Calculated properties

Li2BeF4 (R-3) | r2SCAN+rVV10 | density 2.22 g/cm³ | energy above competing phases 9 meV/atom | cohesive energy 4.87 eV/atom
AsF6B (P2_1/c) | DFT-r2SCAN | density 2.79 g/cm³ | energy above competing phases -1 meV/atom | cohesive energy 4.43 eV/atom
Ni3ZnO4 (P-3m1) | r2SCAN+U | density 6.83 g/cm³ | energy above competing phases 28 meV/atom
WTaNaN4 (Pmn2_1) | r2SCAN+rVV10 | density 7.30 g/cm³ | energy above competing phases 80 meV/atom | cohesive energy 6.10 eV/atom